Simulation summary

With isotropic Eliashberg theory in r2SCAN, we obtain for BiLaCa (I4/mmm) a Tc (iso. Eliashberg, r2SCAN) of 0.0 K.
With isotropic Eliashberg theory in r2SCAN, we obtain for PbMgY (I4/mmm) a Tc (iso. Eliashberg, r2SCAN) of 0.0 K.
With isotropic Eliashberg theory in r2SCAN, we obtain for NbH (Cmme) a Tc (iso. Eliashberg, r2SCAN) of 0.1 K.
With isotropic Eliashberg theory in r2SCAN, we obtain for Cd2Ba (Imma) a Tc (iso. Eliashberg, r2SCAN) of 0.5 K.
Calculations on ZrHCl (R-3m) with isotropic Eliashberg theory in r2SCAN yield a Tc (iso. Eliashberg, r2SCAN) of 2.9 K.
Calculations on YScB4 (P6/mmm) with isotropic Eliashberg theory in r2SCAN yield a Tc (iso. Eliashberg, r2SCAN) of 0.4 K.
With isotropic Eliashberg theory in r2SCAN, we obtain for Ga3InZn (I4mm) a Tc (iso. Eliashberg, r2SCAN) of 4.1 K.
Calculations on Pt3SrP (P4mm) with isotropic Eliashberg theory in r2SCAN yield a Tc (iso. Eliashberg, r2SCAN) of 7.3 K. When Pt3SrP (P4/nmm) is measured, the superconducting temperature is 8.5 K (single crystal, electrical resistivity).
Calculations on Rh3H8 (I4/mmm) with isotropic Eliashberg theory in r2SCAN yield a Tc (iso. Eliashberg, r2SCAN) of 0.0 K.
Calculations on C15 Rh2Y with isotropic Eliashberg theory in r2SCAN yield a Tc (iso. Eliashberg, r2SCAN) of 0.0 K.
With isotropic Eliashberg theory in r2SCAN, we obtain for BiThSb (I4/mmm) a Tc (iso. Eliashberg, r2SCAN) of 0.0 K.
With isotropic Eliashberg theory in r2SCAN, we obtain for Al2ZnLi (P4/mmm) a Tc (iso. Eliashberg, r2SCAN) of 0.4 K.